Calculated properties

Ba2SrIn2As2P2 (space group Cm); DFT-PBEsol; energy of mixing from Ba2SrIn2As4 and Ba2SrIn2P4 in the C2/m structure 4.085 meV/atom